Simulation summary

At the r2SCAN level, ZrTi9Ge6 (Amm2) (at 3 GPa) shows a density of states within about 0.4 eV of the Fermi level of 0.643 states/eV per atom.
In experiments on Rh (Fm-3m), the C44 is 184 GPa (fcc, 300 K). According to WC, Rh (Fm-3m) has an elastic constant C44 of 204.9 GPa.
According to MACE-MPA-0 (machine-learned potential), Th2Co17 (R-3m) has a volume of 13 Å³/atom.
According to PBEsol, FeCo2NiB4 (#38) has a density of states within about 0.2 eV of the Fermi level of 0.370 states/eV per atom, a spin polarisation near the Fermi level of 4.40 % and a largest spin moment on one atom of 0.459 μB.
According to r2SCAN, ZnInAlO4 (#74) (+3.38% shear strain between [100] and [001]) (remark: doubtful) has a hole mass (harmonic mean over directions) of 1.376 m_e.
At the PBE+rVV10L level, Ba2ZrPbO6 (#225) shows a calculated band gap of 2.0 eV.
At the PBE+D3(BJ) level, TiMoSe4 (P-6m2) (+1.5% shear strain between [0001] and [11-20]) shows an energy relative to the unstrained cell of 0.189 meV/atom and a shear stress of 0.196 GPa.
In the lab, TlSe (I4/mcm) shows a band gap of 0.74 eV (298 K). At the MS2 level, TlSe (P63/mmc) (started as wurtzite) shows a calculated band gap of 0.0 eV.
According to PBEsol, tetragonal WSi2 (I4/mmm) (-1% uniaxial strain along [001]) has a mean transverse strain of 0.179 %.
According to r2SCAN, ordered Sn0.75Si0.25O2 (#10) has a hole mass (harmonic mean over directions) of 1.620 m_e.
At the PBE level, Ba2In2O5 (barium indium oxide) (#46) (+1.5% uniaxial strain along [001], other dimensions held) shows an energy relative to the unstrained cell of 1.592 meV/atom and a uniaxial stress, positive in tension of 2.105 GPa.
According to PBEsol, BeGeAs2 (#160) has a volume of 20 Å³/atom.